Simulation summary

We ran PBE0-D3(BJ)//ωB97X-D3(BJ) on the gas-phase ion-pair formation e⁻ + GaMe2(NMe2) → GaMe(NMe2)⁺ + CH3⁻ + e⁻ (remark: not checked against measurements) and found that its thermodynamic energy threshold E_thr at 0 K is 9.35 eV.
We ran B2GP-PLYP-D3(BJ)//ωB97X-D3(BJ) on Zr(NH₂)(g) + e⁻ → Zr(g) + NH₂⁻(g) (remark: not checked against measurements; a ground state's spin is unsure; spin-contaminated; an atom's spin-orbit lowering may be too small) and found that its thermodynamic energy threshold E_thr at 0 K is 3.28 eV.
We ran ωB97M-V//ωB97X-D3(BJ) on the gas-phase dissociative ionization e⁻ + SiMe3Br → SiMe2Br⁺ + CH3 + 2 e⁻ (remark: not checked against measurements) and found that its thermodynamic energy threshold E_thr at 0 K is 10.56 eV.
When the formation of the ZrClBr₂⁺/Cl⁻ ion pair in electron collisions with free ZrCl₂Br₂ molecules is calculated with CCSD(T)//ωB97X-D3(BJ) (remark: not checked against measurements), the thermodynamic energy threshold E_thr at 0 K is 9.11 eV.
When electron-impact production of S⁺ from gaseous NbS with neutral Nb and 2 free electrons in the final state is calculated with CCSD(T)//ωB97X-D3(BJ) (remark: not checked against measurements; some of this molecule's thresholds have a large triples correction), the thermodynamic energy threshold E_thr at 0 K is 15.73 eV.
When the gas-phase dissociative ionization e⁻ + SbPhCl2 → SbPhCl⁺ + Cl + 2 e⁻ is calculated with B2GP-PLYP-D3(BJ)//ωB97X-D3(BJ) (remark: not checked against measurements), the thermodynamic energy threshold E_thr at 0 K is 10.67 eV.
We ran B2GP-PLYP-D3(BJ)//ωB97X-D3(BJ) on the gas-phase dissociative ionization e⁻ + SF3Cl → SF3 + Cl⁺ + 2 e⁻ (remark: not checked against measurements) and found that its thermodynamic energy threshold E_thr at 0 K is 15.13 eV.
When gas-phase H₂O⁺ formation via e⁻ + InCl(OH₂) → InCl + H₂O⁺ + 2e⁻ is calculated with B2GP-PLYP-D3(BJ)//ωB97X-D3(BJ) (remark: not checked against measurements), the thermodynamic energy threshold E_thr at 0 K is 12.84 eV.
We ran B2GP-PLYP-D3(BJ)//ωB97X-D3(BJ) on the gas-phase ion-pair formation e⁻ + InH2Ph → InH2⁺ + Ph⁻ + e⁻ (remark: not checked against measurements) and found that its thermodynamic energy threshold E_thr at 0 K is 8.87 eV.
We ran CCSD(T)//ωB97X-D3(BJ) on the formation of the MgI⁺/NH₂⁻ ion pair in electron collisions with free MgI(NH₂) molecules (remark: not checked against measurements) and found that its thermodynamic energy threshold E_thr at 0 K is 10.26 eV.
We ran B2GP-PLYP-D3(BJ)//ωB97X-D3(BJ) on the gas-phase dissociative ionization e⁻ + [InBr3]2 → InBr3⁺ + InBr3 + 2 e⁻ (remark: not checked against measurements) and found that its thermodynamic energy threshold E_thr at 0 K is 11.49 eV.
When loss of neutral SiH₃ on electron ionization of gas-phase In(SiH₃) to leave In⁺ and 2 free electrons is calculated with ωB97M-V//ωB97X-D3(BJ) (remark: not checked against measurements), the thermodynamic energy threshold E_thr at 0 K is 7.83 eV.